First-principles data

We ran HSE06 hybrid DFT on a pair made of a monovacancy and substitutional S (Va<sub>Si</sub>–S<sub>Si</sub>) in Si (charge -1, spin 1/2, about Cs symmetry, nucleus: Si with 3 Si at 2.36 to 2.43 Å, with the most spin, mean of 2 alike) (remark: sensitive to the k-mesh) and found that its net spin on the atom (in its Voronoi cell) is 0.242 electrons, its net s spin on the atom (in its PAW sphere) is 0.057 electrons and its net p spin on the atom (in its PAW sphere) is 0.065 electrons.